Crystal; Space group; Case; Method; Remark; Result
Mn_2 on clean AlN(10-10); -; lowest-energy structure found, unreacted with the surface; PBEsol; the same calculation in r2SCAN+rVV10 missed its lab check; "energy released per atom when isolated adatoms aggregate into the cluster (positive if exothermic) 0.44 eV; energy required to detach a single atom from the cluster onto the bare surface as an isolated adatom 0.89 eV; average binding energy per atom of the supported cluster, free-atom reference (positive = bound) 2.80 eV"
c-boron nitride; -; H-H pair (H(i)–H(i)), lowest-energy configuration for each charge state; HSE06; not checked against measurements; "formation energy change ΔE_form of the defect in charge state 0 for a -1.5% hydrostatic change in cell volume 286 meV; formation energy change ΔE_form of the defect in charge state 0 for a +1.5% hydrostatic change in cell volume -280 meV; change in defect formation energy at -2% biaxial strain in the (001) plane, most favorable orientation, charge state 0 587 meV; change in defect formation energy at +2% biaxial strain in the (001) plane, most favorable orientation, charge state 0 -581 meV; formation enthalpy change of the defect in charge state 0 with uniaxial loading along [110] to -1% strain, preferred orientation 87 meV; formation enthalpy change of the defect in charge state 0 with uniaxial loading along [110] to +1% strain, preferred orientation -213 meV"
hydrogenated amorphous SiC with 42 atomic percent hydrogen (simulated as Si40C44H60); -; reaction Si-C + HF → Si-F + H-C of one molecule with one Si-C bond, 3 typical bonds, averaged; rev-vdW-DF2 on r2SCAN+rVV10 geometries; "barely checked against measurements; the glass is a bond-switching model; probably about 0.2 eV too low, to judge by coupled cluster on molecules; at some sites a higher saddle may lie on the way"; "E(TS) − E(free molecule) − E(empty glass) 1.89 eV; activation energy relative to the molecule's lowest-energy state next to the bond 1.80 eV"
H3O⁺-assisted cleavage of the Hf–O bond by HF in water for the Hf(OH)3-OHf(OH)3 cluster model of HfO2; -; 3 more waters included explicitly, 1 mol dm⁻³ etchant with its components already associated, metal first takes up the new ligand; B3LYP-D4/C-PCM; "this method missed its lab check; the metal has fewer neighbors than in many solids, so may react far more easily than its film; the metal may hold too few waters; ωB97M-V's barriers on metals are below measured ones; forms with a further bridge, which can be much lower, were left out"; free energy difference at 25 °C between the two points that fix the ωB97M-V barrier (upper minus lower) 58.5 kJ/mol
the aqueous cleavage of the Si-O bond of Si(CH=CH2)(OH)2-OSiH3 (a cluster model of a low-k film or a silane's monolayer) by H3PO4; -; 3 further explicit waters, etchant at 1 mol/L, a second alternative to the lowest path found, associative path; ωB97M-V/C-PCM//B3LYP-D4; this method missed its lab check; Gibbs free energy barrier at 25 °C (largest rise from the reactants or any preceding minimum) 98.0 kJ/mol
amorphous In-Ga mixed oxide with a molar In-to-Ga ratio of 3:1; -; "O atom (bonded to 4 In; 2.82 Å from the defect) at interstitial H (charge +1; as a hydroxyl; nearest metals In at 2.7 Å, In at 2.8 Å, In at 2.8 Å, Ga at 3.0 Å and In at 3.2 Å)"; HSE06 on r2SCAN geometries; "such values missed their lab check; a learned potential made the glass; includes a lasting rearrangement of the glass"; ¹⁷O QCC (C_Q) 2.19 MHz
isolated neutral Ga–In atom pair; -; lowest electronic state found, relative to the separated-atom limit; scalar-relativistic PBE0; not checked against measurements; "two-body interaction energy at 2.2 Å separation -0.469 eV; two-body interaction energy at 2.4 Å separation -1.052 eV"
GaSb(110) clean surface; -; reaction Be (adatom) + Ga (top layer) → Be (top layer) + Ga (adatom) (an adatom's exchange into the top layer), surface supercell of 1.58 nm²; RPBE//r2SCAN+rVV10; not checked against measurements; reaction energy (negative = exothermic) -0.74 eV
isolated neutral Mo–Pb atom pair; -; lowest-energy state found, zero impact parameter, as a function of c.m. collision energy; scalar-relativistic CCSD(T); not checked against measurements; "r_min at 300 eV 0.995 Å; r_min at 1000 eV 0.746 Å; r_min at 3000 eV 0.545 Å"
gaseous MoO(OH); -; name: hydroxooxomolybdenum; ωB97M-V//ωB97X-D3(BJ); not checked against measurements; "first vertical ionization energy 7.99 eV; adiabatic ionisation energy 7.86 eV; EA (vertical) 0.99 eV; electron affinity (adiabatic) 1.07 eV; vertical electron detachment energy of the anion 1.10 eV"
isolated neutral Rb–Zr atom pair; -; lowest-energy state found, zero impact parameter, as a function of c.m. collision energy; scalar-relativistic r2SCAN; not checked against measurements; "r_min at 300 eV 0.903 Å; r_min at 1000 eV 0.639 Å; r_min at 3000 eV 0.4586 Å"
breakdown of Ti(CH3)(NH3)Cl3 already adsorbed on N/Ti-terminated TiN(100) into Ti(NH3)Cl3* and CH3*; -; -; r2SCAN+rVV10//rev-vdW-DF2; the same calculation in rev-vdW-DF2 missed its lab check; activation barrier relative to the adsorbed reactant 1.36 eV
the gas-phase ion-pair formation e⁻ + TaEtCl → TaCl⁻ + C2H5⁺ + e⁻; -; -; PBE0-D3(BJ)//ωB97X-D3(BJ); "not checked against measurements; a ground state's spin is unsure"; thermochemical onset at 0 K 10.19 eV
bare (111) face of copper; -; full inhibitor layer of 2,2,6,6-tetramethyl-3,5-heptanedione (enol) (bound by Hthd → C11H19O2* + ½ H2), in-plane cell area 1.48 nm², areal density of 1.3 molecules/nm²; optB88-vdW//r2SCAN+rVV10; r2SCAN+rVV10 missed its lab check on layers' densities and losses; "average reaction energy per molecule -0.70 eV; ΔE_rxn for re-adsorbing the most weakly bound molecule -0.72 eV"
bixbyite In2O3; Ia-3; Ni on In's site, on the In site with 6 O neighbours at a mean 2.18 Å, net spin 0 μB at charge +1 and 1 μB at charge 0; HISS; "a lower electronic state was found; such values missed their lab check"; "Franck–Condon relaxation energy in charge state +1 after a vertical transition from charge state 0 1.24 eV; Huang-Rhys parameter for charge state +1, from the relaxed geometry of charge state 0 27; effective harmonic phonon energy of the q = +1 potential energy curve in the +1/0 configuration coordinate diagram 43 meV; Franck–Condon relaxation energy in charge state 0 after a vertical transition from charge state +1 1.24 eV; Huang-Rhys parameter for charge state 0, from the relaxed geometry of charge state +1 33; effective harmonic phonon energy of the q = 0 potential energy curve in the +1/0 configuration coordinate diagram 34 meV"
Mo(110), with half a layer of O in threefold hollows (2×1); -; "C atom (in C2H5O; bonded to 2 H, O and C) of reacted Si(OEt)4 (split into C6H15O3Si (on Mo and O) and C2H5O (on Mo)), coverage 0.89 per nm²"; r2SCAN ΔSCF on r2SCAN+rVV10 geometries; "not checked against measurements; other products may be lower"; "core-level C 1s binding-energy shift (relative to C bonded to 2 H, O and C in gaseous Si(OEt)4, after adding the adsorbate-free surface's work function) -0.76 eV; initial-state part of the C 1s shift (relative to C bonded to 2 H, O and C in gaseous Si(OEt)4, after adding the adsorbate-free surface's work function) 1.48 eV; final-state (screening) part of the C 1s shift (relative to C bonded to 2 H, O and C in gaseous Si(OEt)4, after adding the adsorbate-free surface's work function) -2.24 eV"
reaction Mo((CH3)3CN)2(N(CH3)2)2* → Mo((CH3)3CN)2(N(CH3)2)* + N(CH3)2* on Si-terminated Mo3Si(110); -; -; r2SCAN+rVV10//rev-vdW-DF2; "the same calculation in rev-vdW-DF2 missed its lab check; the barrier may be far too high, as the path may not begin at the reactant's lowest pose"; "activation barrier relative to the adsorbed reactant 0.88 eV; apparent activation barrier, referenced to the gas-phase reactant -2.51 eV"
amorphous In-Ga-Zn oxide (In:Ga:Zn = 2:2:1); -; "O atom (bonded to 3 In and 1 Ga; 3.87 Å from the defect) at interstitial H (charge -1; as H on metal; nearest metals In at 1.9 Å, In at 2.0 Å, In at 2.2 Å, Zn at 2.9 Å and Ga at 3.2 Å)"; LAK on r2SCAN geometries; "such values missed their lab check; a learned potential made the glass; usually not the lowest form at this charge"; ¹⁷O QCC (C_Q) -2.93 MHz
reaction of HF with SiF3–OSi(OH)3 (model compound for SiO2) that cleaves the Si–O linkage in aqueous solution; -; associative attack at 1 molar etchant, with 3 more water molecules included explicitly; r2SCAN-D4/SMD//B3LYP-D4; "this method missed its lab check; in ωB97M-V/SMD it lies below a neighboring minimum, so is no barrier from that side"; Gibbs free energy of TS3 (H transfer) relative to the separated reactants at 25 °C -5.1 kJ/mol
amorphous In-Ga-Zn-O (In:Ga:Zn = 5:1:6); -; "In atom (with a share of the trapped electrons; neighbours O at 2.18, 2.19 and 2.21 Å; nearest metal Zn at 2.62 Å; 5.62 Å from the defect) at interstitial H (charge -1; as a hydroxyl; nearest metals Zn at 2.3 Å, Zn at 2.3 Å, Zn at 2.5 Å, In at 2.6 Å and Ga at 2.7 Å)"; r2SCAN; "not checked against measurements; a learned potential made the glass; it may ionize in a larger cell; metals trap two of the electrons, and in HSE06 such forms are almost never as stable as charge +1; includes a lasting rearrangement of the glass; without the cell's charged background, about 0.2 eV higher per unit of positive charge; with the core hole its sign may differ"; "initial-state chemical shift of the In 1s binding energy from its mean in the defect-free film 0.21 eV; In 1s binding energy shift without final-state effects, relative to the same atom in the absence of the defect 0.19 eV"
gas-phase dissociation Fe(CO)3(NMe3) → Fe(CO)2(NMe3) + CO; -; -; PBE0-D3(BJ)//ωB97X-D3(BJ); not checked against measurements; D_0 1.60 eV
ferroelectric orthorhombic zirconium(IV) oxide; -; Cu interstitial defect; r2SCAN with HSE06 band edges; "a lower state may be missing; less sure for a partly filled d or f shell; the carriers may be the host's own; the host's gap may be too narrow"; "ε(3+/2+) − E_v 0.81 eV; E_c − ε(3+/2+) 4.69 eV; ε(2+/+) − E_v 2.02 eV; E_c − ε(2+/+) 3.48 eV; ε(+/-) − E_v 4.40 eV; E_c − ε(+/-) 1.10 eV"
diamond cubic Si; Fd-3m; interstitial H next to interstitial H, charge 0, nearly D2d symmetry, local vibrational mode: the 2nd highest of 4, mainly a rattling of the whole H2 molecule; RPBE at r2SCAN's lattice; -; ω_harm (64-site cell, 1 k-point) 737 cm⁻¹
amorphous In-Zn mixed oxide with a molar In-to-Zn ratio of 2:1; -; "O atom (bonded to 3 In; 1.54 Å from the defect) at interstitial H (charge +1; as a hydroxyl; nearest metals Zn at 2.3 Å, In at 2.6 Å, In at 2.7 Å, In at 2.8 Å and In at 2.8 Å)"; r2SCAN; "such values missed their lab check; a learned potential made the glass; the sign means little, as η is near 1"; "¹⁷O QCC (C_Q) -2.85 MHz; quadrupolar asymmetry 0.97"